First-principles data

formula	space group	theory	result
monoclinic In<sub>3</sub>Rh<sub>2</sub>Zr<sub>2</sub>	C2/m, #12	DFT-r2SCAN	abs. cross section per particle volume (small sphere in water, 400–700 nm) 14 μm²/μm³; abs. cross section per particle volume (small sphere in water, 700–1350 nm) 5.4 μm²/μm³
triclinic V<sub>2</sub>O<sub>3</sub>F<sub>3</sub>	P1, #1	r2SCAN+U	calculated band gap E<sub>g</sub> 1.4 eV